Calculated properties

* Hf4Ge2N3(0001) surface in P-3m1, #164, slab: large: learned potential, on a structure that it relaxed and DFT didn't H adsorption energy from a machine-learned potential (geometry optimized with that potential, not DFT) -0.12 eV, ML-potential ΔE_ads(OH) on the ML-relaxed, not DFT-relaxed, structure -0.01 eV, H adsorption energy minus OH adsorption energy from a machine-learned potential (geometry optimised with that potential, not DFT) -0.12 eV
* Al4GaRu4Ge(100) surface in Pmma, #51: learned potential, on a structure that it relaxed and DFT didn't H adsorption energy from a machine-learned potential (geometry optimized with that potential, not DFT) -0.64 eV, ML-potential ΔE_ads(CO) on the ML-relaxed, not DFT-relaxed, structure -2.13 eV, H adsorption energy minus CO adsorption energy from a machine-learned potential (geometry optimised with that potential, not DFT) 1.49 eV